Simulation summary

DFT (r2SCAN) run on Y8Si11 (Imm2) finished: bulk resistivity times mean free path along the axis where the product is largest = 51.1 ×10⁻¹⁶ Ω m²
DFT (r2SCAN) run on GaTaSe2 (P-6m2, No. 187) finished: bulk resistivity times mean free path along the axis where the product is largest = 29.9 ×10⁻¹⁶ Ω m²
DFT (r2SCAN) run on Ni2CuZn (Cm, No. 8) finished: bulk resistivity times mean free path along the axis where the product is largest = 9.59 ×10⁻¹⁶ Ω m²
DFT (r2SCAN) run on SrCePd2Sn4 (Amm2, No. 38) finished: bulk resistivity times mean free path along the axis where the product is largest = 38.5 ×10⁻¹⁶ Ω m²
DFT (r2SCAN) run on Mg2Ag3Ga2 (C2/m, No. 12) finished: bulk resistivity times mean free path along the axis where the product is largest = 28.3 ×10⁻¹⁶ Ω m²
DFT (r2SCAN) run on Nb3Si (I-4) finished: bulk resistivity times mean free path along the axis where the product is largest = 46.9 ×10⁻¹⁶ Ω m²
DFT (r2SCAN) run on MnPt2Au (P4/mmm, No. 123) finished: bulk resistivity times mean free path along the axis where the product is largest = 15.1 ×10⁻¹⁶ Ω m², spin polarization of the current = 58 %
DFT (r2SCAN) run on TiPt (Cmcm) finished: bulk resistivity times mean free path along the axis where the product is largest = 77.7 ×10⁻¹⁶ Ω m²
DFT (r2SCAN) run on Zr2Rh5Si3 (Cmc21, No. 36) finished: bulk resistivity times mean free path along the axis where the product is largest = 83.0 ×10⁻¹⁶ Ω m²
DFT (r2SCAN) run on Th2CuAuAl6 (P4mm, No. 99) finished: bulk resistivity times mean free path along the axis where the product is largest = 28.2 ×10⁻¹⁶ Ω m²
DFT (r2SCAN) run on HfZr2NiPd3As4 (Pm, No. 6) finished: bulk resistivity times mean free path along the axis where the product is largest = 234 ×10⁻¹⁶ Ω m²
DFT (r2SCAN) run on Ba2Pt2Ge (C2/c, No. 15) finished: bulk resistivity times mean free path along the axis where the product is largest = 62.5 ×10⁻¹⁶ Ω m²
DFT (r2SCAN) run on TiFeGe (Pnma, No. 62) finished: bulk resistivity times mean free path along the axis where the product is largest = 48.0 ×10⁻¹⁶ Ω m², spin polarization of the current = -26 %
DFT (r2SCAN) run on Lu3Ir (Pnma, No. 62) finished: bulk resistivity times mean free path along the axis where the product is largest = 31.0 ×10⁻¹⁶ Ω m²
DFT (r2SCAN) run on Ta2Ga3Al4 (C2/m, No. 12) finished: bulk resistivity times mean free path along the axis where the product is largest = 29.1 ×10⁻¹⁶ Ω m²
DFT (r2SCAN) run on MgTa2Pd9 (I4/mmm) finished: bulk resistivity times mean free path along the axis where the product is largest = 39.5 ×10⁻¹⁶ Ω m²
DFT (r2SCAN) run on NbPd2Au (Pm, No. 6) finished: bulk resistivity times mean free path along the axis where the product is largest = 32.1 ×10⁻¹⁶ Ω m²
DFT (r2SCAN) run on Zr4C2P (Cmcm, No. 63) finished: bulk resistivity times mean free path along the axis where the product is largest = 33.0 ×10⁻¹⁶ Ω m²
DFT (r2SCAN) run on Ca2Pt2Ga3Sn (Cm, No. 8) finished: bulk resistivity times mean free path along the axis where the product is largest = 25.4 ×10⁻¹⁶ Ω m²
DFT (r2SCAN) run on BaRh2In2 (C2/m, No. 12) finished: bulk resistivity times mean free path along the axis where the product is largest = 44.1 ×10⁻¹⁶ Ω m²
DFT (r2SCAN) run on Sr2Cu2In (Cmmm, No. 65) finished: bulk resistivity times mean free path along the axis where the product is largest = 18.2 ×10⁻¹⁶ Ω m²
DFT (r2SCAN) run on La4ZnGeO (Cmcm) finished: bulk resistivity times mean free path along the axis where the product is largest = 28.4 ×10⁻¹⁶ Ω m²
DFT (r2SCAN) run on Nb3Sb2S6 (P63/mcm) finished: bulk resistivity times mean free path along the axis where the product is largest = 58.8 ×10⁻¹⁶ Ω m²
DFT (r2SCAN) run on Sc4BiP3 (P63/mmc) finished: bulk resistivity times mean free path along the axis where the product is largest = 216 ×10⁻¹⁶ Ω m²